Calculated properties

crystal	case	method	remark	segregation energy from interstitial solution in bulk molybdenum to the energetically most favourable site (negative if bound) [eV]
N at the Σ13 (510)[001] symmetric tilt grain boundary in bcc Mo	one solute atom per 0.76 nm²	r²SCAN	this method missed its lab check	-1.93